Calculated properties

At the HSE06+D3(BJ) level, a two-dimensional (2D) nanosheet of WV3Se8 [Cm, No. 8] (N = 2 layers) shows a highest spin magnetic moment among all atomic sites of 1.416 μB.

At the HSE12 level, a (010)-oriented surface of CsVSSe2 [P-1, No. 2] (d_slab = 13.1 Å) shows a highest spin magnetic moment among all atomic sites of 1.562 μB.

At the r2SCAN+rVV10 level, LaFeAl2O6 [R3, No. 146] (remark: not the ground state) shows a highest spin magnetic moment among all atomic sites of 4.024 μB.

According to r2SCAN+D3(BJ)-ATM, an Ag-for-Sr substitution in strontium tin oxide (SrSnO3) [R-3c, No. 167] (25% Ag doping) (remark: doubtful: the cells may differ in a second way, such as a distortion that only some of them made, so their differences needn't come from the stated change) has a highest spin magnetic moment among all atomic sites of 0.368 μB.

According to r2SCAN+rVV10, a Mn-for-Mg substitution (4-fold site) in majindeite (Mg2Mo3O8) (substituted fraction x = 1/4) (remark: doubtful: this method may have relaxed the cell to another structure than the given one) has a highest spin magnetic moment among all atomic sites of 4.064 μB.

According to HSE06 hybrid DFT, the (100) surface of V2AgO6 [P-1] (6.9 Å film) (remark: doubtful) has a highest spin magnetic moment among all atomic sites of 0.531 μB.

According to DD-RSH-CAM, Ag substituting for In in InNbO4 [P2/c] (25% Ag) has a highest spin magnetic moment among all atomic sites of 0.944 μB.

According to HSE03, tetragonal rutile vanadium(IV) oxide has a highest spin magnetic moment among all atomic sites of 1.038 μB.